Simulation summary

rev-vdW-DF2 run on β-Si3N4(10-10) with 4.5 NH2/nm² and 4.5 NH/nm², band of the wag of NH2 bonded to Si (one mode per cell) at the reacting site after the step N-H* + SiMe3(NMe2) → N-SiMe3* + HNMe2, lateral cell size 1.3 nm² (remark: not checked against measurements; the product may have lower forms; less sure, as it couples to atoms that were held) finished: infrared band strength per cell for out-of-plane polarisation = 27 km/mol
PBEsol run on α-cristobalite SiO2(101) with OSi(CH3)3 and OH surface densities of 2.4 and 2.4 nm⁻², respectively, band of the Si-O stretch of OH bonded to Si (mixed with the motion of the slab's own bonds; one mode per cell) at the reacting site before the step O-H* + SiMe3(NMe2) → O-SiMe3* + HNMe2, lateral cell size 1.6 nm² (remark: not checked against measurements; one of several forms of this termination) finished: infrared band strength per cell for out-of-plane polarisation = 16 km/mol
PBEsol run on clean Si(111)-2×2 with adatoms, band of the scissor of AsH2 bonded to Si (one mode per cell) at the reacting site after the step AsH3(g) → AsH2* + H* (at an adatom and the nearest rest atom (bare Si and bare Si)), lateral cell size 1.5 nm² (remark: not checked against measurements; the product may have lower forms; rough, from few k-points) finished: IR intensity per cell summed over both in-plane directions = 7.2 km/mol
r2SCAN+rVV10 run on hydroxylated monoclinic HfO2(-111) slab carrying 2.3 bridging and 2.3 terminal OH groups per square nanometer, band of the O-H stretch of OH bonded to Hf (one mode per cell) at the reacting site before the step O-H* + MoOCl4 → O-MoOCl3* + HCl, lateral cell size 1.3 nm² (remark: not checked against measurements; other bonds also changed, which the equation doesn't show) finished: infrared band strength per cell for out-of-plane polarisation = 13 km/mol